DFT results

Q: What does r2SCAN+D3(BJ) give for a 2D sheet of WMoVS6 (Cm) (2-layer)?
A: The average DOS within approximately ±0.2 eV of the Fermi level is 0.372 states/eV per atom.

Q: What does optB88-vdW give for NbW2Si6(100) surface (C2/m) (16.0-Å-thick slab) (remark: doubtful: it includes the strain energy of another functional's geometry)?
A: The E_surf is 2.18 J/m2.

Q: What does GGA-PBEsol give for neutral antisite titanium on the zirconium sublattice in ZrTiN2 (R-3m) (28-site supercell)?
A: The average DOS within approximately ±0.4 eV of the Fermi level is 0.406 states/eV per atom.

Q: What does GGA-PBEsol give for SnGeSe2 (P2_1/m) (remark: doubtful: it includes the strain energy of another functional's geometry)?
A: The formation enthalpy is -0.32 eV atom⁻¹.

Task: estimate the r²SCAN result for neutral antisite nickel on the copper sublattice in NiCu2 (I4/mmm) (27-site supercell, μ_Cu at the Cu-rich limit).
Answer: E_form 0.00 eV

Q: What does MS2 give for SrAl2Si2 (P-3m1)?
A: The average DOS within approximately ±0.4 eV of the Fermi level is 0.093 states/eV per atom.

Q: What does r2SCANh give for the (010) surface of TlVO3 (Pbcm) (5.5 Å film)?
A: The calculated direct band gap is 4.257 eV.

Task: estimate the PET-OMAD-S (machine-learned potential) result for the (11-20) surface of CuPt-ordered Ga2PAs (R3m) (7.8 Å film).
Answer: E_surf 0.73 J/m2

Q: What does LDA give for ZrTiSi2 (P2_1/m)?
A: The average DOS within approximately ±0.2 eV of the Fermi level is 0.297 states/eV per atom.

Task: estimate the GGA-PBE result for the (11-20) surface of PdNiBi2 (P-3m1) (8.5 Å film).
Answer: work function Φ 4.30 eV

Task: estimate the GGA-PBEsol result for TaWO4(100) surface (Cmmm) (3.5-Å-thick slab).
Answer: work function Φ 6.10 eV

Task: estimate the PET-OMat-S (machine-learned potential) result for InAl4Sb5 (Cm).
Answer: V/N 31.4 Å³/atom